Simulation summary

a regular Ge-O bond near the interface of GeO2 on Ge(001), 1.4 Å into the amorphous GeO2 from interface 1, total charge 0, reaction: among the atoms of Ge-O + H2O, a step that breaks Ge-O and O-H and forms Ge-O and O-H / HISS (remark: one path at one site in one model; not checked against measurements) / ΔEIS vs. neutral site + H2O(g): -0.02 eV / EFS relative to neutral site + H2O(g): 0.25 eV
an O vacancy near the interface of HfO2/SiO2 on Si0.5Ge0.5(001) strained to Si, 0.7 Å into the amorphous SiO2 from interface 1, the upper (001) face of Si0.5Ge0.5 against SiO2, total charge 0, reaction: Si-Si + H2O → Si-OH + H-Si / HSE (remark: one path at one site in one model; not checked against measurements) / ΔEIS vs. neutral site + H2O(g): 0.04 eV / apparent reaction barrier measured from the isolated neutral site and gaseous H2O: 0.85 eV / EFS relative to neutral site + H2O(g): -1.24 eV
regular near-interface Si–Si bond in SiO2/Si0.75Ge0.25(001) (Si0.75Ge0.25 pseudomorphic to Si), 1.5 Å into the Si0.75Ge0.25 from interface 1, total charge 0, reaction: Si-Si + H2O → Si-OH + H-Si / r²SCAN (remark: one path at one site in one model; not checked against measurements) / ΔEIS vs. neutral site + H2O(g): -0.21 eV / EFS relative to neutral site + H2O(g): -0.24 eV